Computed values

With DFT-r2SCAN, we obtain for hexagonal Sb2Te [P-3m1] (+1.6% uniaxial strain along [1-100], other dimensions held) a density of states within about 0.2 eV of the Fermi energy of 0.066 states/eV per atom.
With DFT (LDA), we obtain for Sc3GaN [Pm-3m] a density of states within about 0.2 eV of the Fermi energy of 0.407 states/eV per atom, a GH of 98.45 GPa, a polycrystalline Young's modulus (Hill) of 235.4 GPa, an elastic constant C11 of 279.9 GPa, an elastic constant C12 of 53.30 GPa and an elastic constant C44 of 89.64 GPa.
With DFT-r2SCAN, we obtain for AuCa2 [#139] (remark: doubtful) a density of states within about 0.2 eV of the Fermi energy of 0.704 states/eV per atom and an average electron speed at the Fermi level of 5.215 10⁵ m/s.
With DFT-PBEsol, we obtain for damiaoite (In2Pt) (-2.4% biaxial strain in the (111) plane) a density of states within about 0.2 eV of the Fermi energy of 0.376 states/eV per atom, an average electron speed at the Fermi level of 11.26 10⁵ m/s, an E(ε) − E(0) of 11.25 meV per atom and an average in-plane stress (tensile positive) of -3.316 GPa.
Calculations on SnTi2 [#194] (at 12 GPa) with DFT-r2SCAN (remark: doubtful: the average over energy may be far from the value at the Fermi level itself, and can even change the other way) yield a density of states within about 0.2 eV of the Fermi energy of 0.398 states/eV per atom.
Calculations on AlCuTiZn [#47] (on the lattice of TiAuZnAl) with MS-B86bl yield a density of states within about 0.2 eV of the Fermi energy of 0.732 states/eV per atom and an average electron speed at the Fermi level of 3.632 10⁵ m/s.
Calculations on HfIr2TiY [#119] (on the lattice of YTiNbIr2) with DFT-r2SCAN yield a density of states within about 0.2 eV of the Fermi energy of 0.784 states/eV per atom, a Drude plasma energy ħω_p averaged over directions of 3.197 eV, an ωp (basal plane) of 3.058 eV, a c-axis Drude plasma frequency of 3.460 eV, a bulk resistivity × MFP, directional mean of 16.30 10⁻¹⁶ Ω m² and a basal-plane resistivity scaling figure of merit (ρ0λ) of 17.80 10⁻¹⁶ Ω m².
With optB88-vdW, we obtain for BHf2Se [#160] (on the lattice of Hf2CSe) a density of states within about 0.2 eV of the Fermi energy of 0.417 states/eV per atom and an average electron speed at the Fermi level of 4.318 10⁵ m/s.
Calculations on B2 AlNi (+1% uniaxial strain along [110]) with optB88-vdW yield a density of states within about 0.2 eV of the Fermi energy of 0.419 states/eV per atom, an average electron speed at the Fermi level of 7.018 10⁵ m/s, an E(ε) − E(0) of 0.847 meV per atom and a uniaxial tensile stress (negative in compression) of 2.093 GPa.
Calculations on Mo3N4V [#164] with DFT-HSE06 yield a density of states within about 0.2 eV of the Fermi energy of 0.300 states/eV per atom, a GH of 258.0 GPa, a polycrystalline Young's modulus (Hill) of 633.2 GPa, an elastic constant C11 of 686.0 GPa, an elastic constant C12 of 222.2 GPa and an elastic constant C13 of 207.6 GPa.
With PBEsol+SOC, we obtain for TiV4W [F-43m] a density of states within about 0.2 eV of the Fermi energy of 1.495 states/eV per atom.
Calculations on Al4AsBi2Sb [#10] (at 1.5 GPa) with DFT-r2SCAN yield a density of states within about 0.2 eV of the Fermi energy of 0.415 states/eV per atom.
Calculations on Pd7Te [#225] with HSE12 yield a density of states within about 0.2 eV of the Fermi energy of 0.695 states/eV per atom.
Calculations on GeHf2 [#140] (+3% uniaxial strain along [100]) with optB88-vdW (remark: doubtful) yield a density of states within about 0.2 eV of the Fermi energy of 0.372 states/eV per atom.
Calculations on Si6Ta2W [#21] with DFT-r2SCAN yield a density of states within about 0.2 eV of the Fermi energy of 0.257 states/eV per atom.
Calculations on AgO [P42/mmc] with DFT-PBEsol yield a density of states within about 0.2 eV of the Fermi energy of 0.432 states/eV per atom, an average electron speed at the Fermi level of 3.692 10⁵ m/s, a GH of 9.91 GPa, a polycrystalline Young's modulus (Hill) of 28.94 GPa, an elastic constant C11 of 142.4 GPa and an elastic constant C12 of 86.00 GPa.
Calculations on Mo3Ta [#71] (+4.5% shear strain between [010] and [001]) with MVS yield a density of states within about 0.2 eV of the Fermi energy of 0.441 states/eV per atom and an average electron speed at the Fermi level of 7.315 10⁵ m/s.
With DFT-PBEsol, we obtain for CaCo2Si2 [I4/mmm] (-1.2% biaxial strain in the (001) plane) a density of states within about 0.2 eV of the Fermi energy of 0.402 states/eV per atom, an E(ε) − E(0) of 3.652 meV per atom and an average in-plane stress (tensile positive) of -3.343 GPa.
Calculations on ScAuZnIn [F-43m] with DFT-HSE06 yield a density of states within about 0.2 eV of the Fermi energy of 0.283 states/eV per atom and an average electron speed at the Fermi level of 8.956 10⁵ m/s.
With DFT-HSE06, we obtain for Ba2Rh2Zn [#166] a density of states within about 0.2 eV of the Fermi energy of 0.516 states/eV per atom.
With SCAN+rVV10, we obtain for NbRh [P4/mmm] (+2.4% shear strain between [100] and [001]) a density of states within about 0.2 eV of the Fermi energy of 0.762 states/eV per atom, an average electron speed at the Fermi level of 6.423 10⁵ m/s, an E(ε) − E(0) of 3.358 meV per atom and a shearing stress of 2.841 GPa.
Calculations on In5PSb4 [R3m] (-3% biaxial strain in the (0001) plane) with DFT-r2SCAN yield a density of states within about 0.2 eV of the Fermi energy of 0.034 states/eV per atom, an E(ε) − E(0) of 19.23 meV per atom and an average in-plane stress (tensile positive) of -3.215 GPa.
Calculations on Ag5FH4 [#12] with BEEF-vdW yield a density of states within about 0.2 eV of the Fermi energy of 0.092 states/eV per atom.
With r2SCAN+D3(BJ)+SOC, we obtain for 2H-VS2 [P63/mmc] a density of states within about 0.2 eV of the Fermi energy of 0.170 states/eV per atom, a max. atomic spin moment ms of 0.994 μ_B and a largest single-atom μ_orb (magnitude) of 0.007 μ_B.